Al1 Nb1 Rh2 (space group P4/mmm), neutral Rh on the Al site, supercell size: 32 atoms | DFT (LDA) | near-Fermi-level density of states (DOS, window half-width ≈ 0.4 eV): 0.679 states/eV per atom
Ge3 O1 Y5 (space group P63/mcm) | r2SCAN+SOC | near-Fermi-level density of states (DOS, window half-width ≈ 0.4 eV): 0.381 states/eV per atom
Co4 Nb1 Ni1 (space group F-43m) | WC | near-Fermi-level density of states (DOS, window half-width ≈ 0.4 eV): 1.454 states/eV per atom | spin polarization near EF: -57.56 % | maximum atom-resolved spin moment: 1.125 μB
Cu6 Ge1 Se8 Ti1 (space group I-4m2) | DFT-PBEsol | near-Fermi-level density of states (DOS, window half-width ≈ 0.4 eV): 0.528 states/eV per atom
Y4SiAs2Se (space group I-4m2) | DFT-HSE06 | near-Fermi-level density of states (DOS, window half-width ≈ 0.4 eV): 0.119 states/eV per atom
Nb5 Ta6 (space group C2/m), neutral vacancy on the Ta sublattice (site 3 of 3), supercell size: 33 atoms | r2SCAN+SOC | near-Fermi-level density of states (DOS, window half-width ≈ 0.4 eV): 1.270 states/eV per atom
Nb3Si5C8 (space group P3m1), Ta substituting for Nb (site 3 of 3), 8.33% Ta | HSE12 | near-Fermi-level density of states (DOS, window half-width ≈ 0.4 eV): 0.210 states/eV per atom
Nb2C (space group P-3m1), Sb substituting for Nb, 1 in 18 | DFT-PBEsol | near-Fermi-level density of states (DOS, window half-width ≈ 0.4 eV): 0.426 states/eV per atom
Ba3 Li1 O9 Ta2 (space group P-3m1), Ru substituting for Ta, site fraction 1/6 | r2SCAN+SOC | near-Fermi-level density of states (DOS, window half-width ≈ 0.4 eV): 0.371 states/eV per atom
Hf1 S2 Sn1 (space group R-3m), neutral vacancy on the Hf sublattice, supercell size: 36 atoms | SG4 | near-Fermi-level density of states (DOS, window half-width ≈ 0.4 eV): 0.340 states/eV per atom
Ni1 Si11 Zr12 (space group Imm2) | HISS | near-Fermi-level density of states (DOS, window half-width ≈ 0.4 eV): 0.337 states/eV per atom
Pd8 Sc2 Te1 (space group P4/mmm), P substituting for Te, site fraction 1/4 | DFT-PBEsol | near-Fermi-level density of states (DOS, window half-width ≈ 0.4 eV): 0.279 states/eV per atom
Ag1 Cu4 Dy1 (space group F-43m), In substituting for Ag, site fraction 1/4 | DFT-HSE06 (remark: doubtful: the cells may be in different spin or electronic states, so their differences needn't come from the stated change) | near-Fermi-level density of states (DOS, window half-width ≈ 0.4 eV): 0.365 states/eV per atom | spin polarization near EF: -3.55 % | net spin magnetization integrated over the cell: 20.41 μB | maximum atom-resolved spin moment: 5.046 μB
Cu1 In4 Pd15 (space group P4/mmm) | DFT-PBEsol | near-Fermi-level density of states (DOS, window half-width ≈ 0.4 eV): 0.800 states/eV per atom
Sc1 Zn2 (space group P63/mmc) | optB88-vdW | near-Fermi-level density of states (DOS, window half-width ≈ 0.4 eV): 0.886 states/eV per atom
Pt2 Se7 Te1 Ti2 (space group Pm), neutral vacancy on the Se sublattice (site 6 of 7), supercell size: 24 atoms | DFT-HSE06 | near-Fermi-level density of states (DOS, window half-width ≈ 0.4 eV): 0.247 states/eV per atom